DFT results

lithium metaarsenate (LiAsO3) [C2/c] by G0W0 from r2SCAN, with spin-orbit coupling where it matters, averaged at 300 K, over all directions => mean hole mass by G0W0 7.92 mₑ